DFT results

crystal & system & theory & total spin population on the As atoms [electrons] & total spin population on the Ga atoms [electrons] & total spin population on the Ta atoms [electrons] \\
\hline
zinc-blende GaAs & Ta_Ga, q = +1, S = 1/2, near-D2d symmetry & DFT-HSE06 & 0.06 & 0.13 & 0.81 \\